At the r2SCAN level, IrRh3In4 (space group Im-3m) shows a density of electronic states g(E) within roughly 0.4 eV on either side of the Fermi level of 0.448 states/eV per atom, a maximum phonon frequency at Γ (simulation cell) of 206.7 cm-1 and a RhIn–IrIn mixing energy (Pm-3m endmembers as reference) of -6.895 meV atom⁻¹.